Au2RuBr6 (R-3, no. 148) was studied in DFT (LDA), where its volume equals 23.6 A^3/atom.